First-principles data

* Se-for-N substitution at a dangling-bond N back-bonded to two Si, near the Si3N4/Al0.25Ga0.75N interface on the polar faces, d = 3.3 Å into a-Si3N4 from the metal-polar (0001) Al0.25Ga0.75N interface (#1): HSE06 (remark: one site in one model; this method missed its lab check) A_iso(77Se) of the atom with the highest spin population, q = -1 0.4 MHz